At the r²SCAN level, interstitial H at the (113) twin boundary in C54 TiSi2 (1.4 solute atoms per nm², with a the shortest axis and c the longest) shows a min. H-Si interatomic distance, d_min of 1.79 Å, a min. H-Ti interatomic distance, d_min of 1.84 Å, a Bader partial charge on the H solute of -0.63 e and a Δδn (normal expansion, relative to clean GB) of 0.01 Å.